ordered Mg0.5Zn0.5O (R-3m) | PBEsol (remark: doubtful: it includes the strain energy of another functional's geometry) | energy relative to the Pmc21 structure -59.23 meV/atom
ScGa2AlSe6 (Cm), under 3 GPa | PBE | volume 23.3 Å³ per atom
Al2AsSb (R3m), +0.8% biaxial strain in the (10-10) plane | revPBE+D3(BJ) | lowest optical phonon at the zone centre (negative if imaginary) 58.14 cm⁻¹
FeCoNi2 (Pmma) | EAM (force field) (remark: without LO-TO splitting) | highest zone-center phonon 311 cm⁻¹
Hf4AuAgAl6 (C2/m), +2% isotropic strain within the (001) plane | PBEsol (remark: doubtful) | energy relative to the unstrained cell 11.42 meV/atom
ordered FeSe0.5Te0.5 (Pmmn), -0.8% [001] uniaxial strain | PBEsol | magnetic moment 0.78 μB per atom
ordered ZnS0.5Se0.5 (P3m1) | r2SCAN | lattice constant a 3.906 Å | lattice constant c 19.18 Å | density 4.752 g/cm³ | mean distance to the nearest neighbour 2.370 Å | shortest distance from Zn to another atom 2.329 Å
ordered Ni2Si0.5Ge0.5 (P-6m2) | PBEsol | volume 11.0 Å³ per atom
CdHg4ZnTe6 (Cm) | PET-OMat-S (machine-learned potential) | lowest optical phonon at the zone centre (negative if imaginary) 22.46 cm⁻¹
ordered Cd0.5Zn0.5Te (P3m1), +0.8% [1-100] uniaxial strain | PBEsol | electron effective mass 0.07 electron masses
Ti2N2O (Cmc21), +1% [100] uniaxial strain | HSE03 | calculated band gap 3.01 eV
Mo2SSe3, sheet | PBEsol (remark: doubtful) | electron affinity 3.73 eV